[LDA] Fe2CaSi2 [I4/mmm, #139], -1% [001] uniaxial strain: theoretical bandgap = 0.00 eV
[HSE06+BSE] LuAP [R3m, #160] (remark: doubtful): binding energy E_b of the lowest-energy direct exciton = 0.588 eV
[HSEsol] Hf3Se4Te2 [C2/m, #12], at 2 GPa: theoretical E_g (direct) = 0.613 eV
[rSCAN] W2V3C2N3 [R3m, #160] (remark: doubtful: the average over energy may be far from the value at the Fermi level itself, and can even change the other way): D(E) averaged from about 0.2 eV below to about 0.2 eV above E_F = 0.598 states/eV per atom